Calculated properties

| Crystal | Space group | Theory | Remark | Result |
|---|---|---|---|---|
| SrPbBrCl₃ | Pmm2 | r2SCAN+rVV10 | doubtful: the cell and its end members may not have kept one structure | energy of mixing from SrPbCl4 and SrPbBr4 in the P4/mmm structure 9.130 meV/atom |
| PrMn₂GeSi | I4mm | DFT-HSE06 | - | net moment 2.06 μB per atom |